DFT results

α-cristobalite SiO₂(101) surface with 4.9 single silanol groups per nm², band of the umbrella of CH3 bonded to N (one mode per cell) at the reacting site before the step O-Hf(C5H5)(NMe2)(OH)* + H2O → O-Hf(C5H5)(OH)2* + HNMe2 (earlier: HfCp(NMe2)3 binds at O-H and loses NMe2 as HNMe2, then H2O replaces the grafted group's NMe2 with OH, releasing HNMe2), 1.6 nm² cell | r2SCAN+rVV10 (remark: such values missed their lab check in r2SCAN+rVV10) | ν̃_harm 1432 cm^-1 | harmonic wavenumber with deuterium substituted for hydrogen 1047 cm^-1